When InGaB2Sb4 (space group Amm2) is calculated with r²SCAN, the unit-cell parameter a is 4.045 Å, the cell length b is 8.105 Å, the cell parameter along the c axis is 12.00 Å, the theoretical density is 5.853 g/cm^3 and the average distance from each atom to its closest neighbor is 2.444 Å.
We ran GGA-PBEsol on CaBa2Si6 (space group R-3, #148) and found that its B0 is 59 GPa.
When ordered Sn0.5Ge0.125Si0.375 (space group R3m, #160) is calculated with GGA-PBEsol, the volume per atom is 27.1 Å^3/atom.
When InScS2 (space group R-3m, #166) is calculated with r²SCAN, the E_f is -1.53 eV per atom.